DFT results

hexagonal Ti₃SnN₂ in P6₃/mmc | r2SCAN | total magnetic moment per atom: 0.0 Bohr magnetons per atom
hexagonal KSc₁₅B₂₄ in P6̄2m | r2SCAN+rVV10 | calculated density: 2.96 g/cm3 | E_hull (compound itself excluded from the hull): 77 meV/atom | E_coh per atom: 6.14 eV/atom | density of states at the Fermi level: 0.43 per eV per atom
tetragonal YHf₂VO₈ in I4̄2m | G₀W₀@r2SCAN | smallest direct energy gap from single-shot GW with r²SCAN orbitals and eigenvalues: 4.49 eV | Eg,dir − Eg (G0W0 on r2SCAN): 0.00 eV
monoclinic BiICl₄ in C2/c | HSE06 | calculated band-gap energy: 3.1 eV